DFT results

compound, space group, system, method, work function [eV]
cubic Ba-Au-Cu compound Ba2AuCu(110) slab, No. 225, t_film = 11.0 Å, DFT-PBEsol, 2.28